1. CoAsO4 (I41md): r²SCAN+U swelling on filling with Li 51.3 %, mean voltage on filling with Li 3.82 V, mean binding energy of Li in the voids 3.82 eV per atom, Li atoms taken up per formula unit 1
2. copper dichromate (CuCr2O7) (C2/c): r²SCAN+U swelling on filling with Li 26.6 %, mean voltage on filling with Li 3.44 V, mean binding energy of Li in the voids 3.44 eV per atom, Li atoms taken up per formula unit 1, energy above rivals once filled with Li 71 meV per atom
3. SmCrO4 (I41/amd): r²SCAN+U (remark: 4f levels left out) swelling on filling with Li 5.8 %, mean voltage on filling with Li 2.49 V, mean binding energy of Li in the voids 2.49 eV per atom, Li atoms taken up per formula unit 1, energy above rivals once filled with Li 92 meV per atom
4. KGe2V3O9 (Cmcm): r²SCAN+U swelling on filling with Li -2.0 %, mean voltage on filling with Li 0.74 V, mean binding energy of Li in the voids 0.74 eV per atom, Li atoms taken up per formula unit 1, energy above rivals once filled with Li 84 meV per atom